DFT results

amorphous Al2O3 on amorphous SiO2, Al atom (bonded to 1 H at 1.62 Å and 4 O at 1.74 to 1.94 Å; bonded to the added H; 1.2 Å into the amorphous Al2O3 from the interface) at interstitial H (charge -1; 0.5 Å into the amorphous Al2O3 from the interface) in a stack | r2SCAN ΔSCF on HSE06 geometries (remark: atoms' shifts narrowly missed their lab check; one small model of the interface; includes a wider rearrangement of the stack; the frozen core made Al's shifts 12% off in test molecules) | Al 2p core-level shift relative to the same atom in the defect-free structure -1.01 eV
amorphous Si₃N₄ with surface densities of 4.3 NH₂ and 4.3 NH per nm², reaction NH2* + EtSH → SEt* + NH3 (EtSH = ethanethiol), in-plane cell area 1.16 nm², pressure of the gas 10 Pa | transition-state theory on ωB97M-V//r2SCAN+rVV10 (remark: r2SCAN+rVV10 missed its lab check on sticking probabilities; its edge-sharing tetrahedra may be unusually reactive; one patch of a glass that a learned potential made; the slab has a lower form) | Arrhenius activation energy of the surface reaction starting from the adsorbed state at 250 °C 1.18 eV | log10 of the first-order rate constant for reaction of the adsorbed species, in s⁻¹, at 250 °C 0.4 | common logarithm of the rate coefficient for the reverse process (per second) at 250 °C 0.0 | log10 of the reaction probability at 250 °C -10.9
a-SiOₓ (x = 1.75, Si₄₀O₇₀ model), one Ar atom, one amorphous cell, at its Si7O6 ring bottleneck, nearest atom 2.17 Å from the center in the gas-free matrix, minimum penetrant–matrix distance Ar–O 2.62 Å | r2SCAN on r2SCAN+rVV10 geometries (remark: not checked against measurements; the glass is a bond-switching model) | permeation activation energy EP (maximum along the most favorable pathway through the glass, measured from the free gas) 1.62 eV | overall diffusion barrier along the optimal minimum-energy path (MEP) through the glass, referenced to the lowest-energy site 1.71 eV
Pb2ZrTiO6 [R3m], interstitial As | DFT (r2SCAN) (remark: the spin is unsure; a lower state may be missing; the guest may have taken a host atom's site) | unpaired-electron count n_unp at a net charge of -3 0.0
Hacac adsorbed on Mo(321), Hacac: acetylacetone (enol) | optB88-vdW//rev-vdW-DF2 (remark: the same calculation in rev-vdW-DF2 missed its lab check on binding energies) | ΔG_ads (harmonic approximation, 200 °C, 10 Pa) -1.47 eV | ΔG_ads (harmonic approximation, 300 °C, 10 Pa) -1.18 eV | ΔG_ads (harmonic approximation, 400 °C, 10 Pa) -0.89 eV
wurtzite Al0.75Sc0.25N with O on 6.25% of the anion sites and compensating vacancies on 2.08% of the cation sites, (0001) film at -2% biaxial strain, one quasi-random Al35Sc12N45O3 cell | DFT (r2SCAN) (remark: not checked against measurements) | basal-plane static dielectric constant at fixed strain 8.67 | static relative permittivity εr along c at constant strain 10.85
bare Si0.5Ge0.5(100), with buckled dimers (p(2×2)), one impact of a neutral 25 eV Ar atom, incident along the normal, aimed at a point 0.1 Å from the highest atom, which is Ge, on a line that passes 0.09 Å from Ge at the top and 1.84 Å from Ge 1.7 Å below the top, slab at 0 K | r2SCAN molecular dynamics (remark: one trajectory, not a mean) | kinetic energy of the retained atoms at the end of the 518 fs run 3.57 eV | final potential energy gain after 518 fs 10.13 eV | energy dissipated by the damping representing the surrounding solid by the end of the 518 fs run 9.59 eV
Nb in place of Hf at the 180° domain wall on (010) in polar orthorhombic (Pca21) HfO2, with the tetragonal pattern reversed and the polar layers in register, which is locally Pbca, charge +1, defect at (0, 0, 0) of the non-polar parent's cell, one defect per 53 Å² of wall, wall moving with oxygen crossing the cation plane | r2SCAN+rVV10 (remark: not checked against measurements) | intrinsic domain-wall motion barrier (no defect) for the same wall area 0.826 eV